{"compound": "ZnN", "space_group": "F-43m", "method": "DFT (r2SCAN)", "density of states within about 0.2 eV of the Fermi energy [states/eV per atom]": 0.751, "average Fermi velocity [10⁵ m/s]": 4.665}
{"compound": "Pt2Ge3", "space_group": "P-3m1", "method": "SevenNet-0 (machine-learned potential)", "lowest q = 0 optical phonon frequency ν_opt (minus sign if imaginary) [cm^-1]": 36.38}
{"compound": "Bi2La8Te4SeS", "space_group": "C2/m", "method": "PET-OMat-S (machine-learned potential)", "remark": "without LO-TO splitting", "ω_max(Γ) [cm^-1]": 209}
{"compound": "MoAu3Ni", "space_group": "C2/c", "method": "EAM (force field)", "remark": "without LO-TO splitting", "ω_max(Γ) [cm^-1]": 163}